We ran HSE06 at r²SCAN's lattice on a pair made of substitutional As on the Si site and interstitial O in α-quartz SiO2 [No. 154] (charge -1, C1 symmetry, atom: the defect's O, with 1 Si and 1 As as neighbours) and found that its Einstein frequency along the stiffest axis (all other atoms fixed, 72-site supercell, single k-point) is 731 cm-1.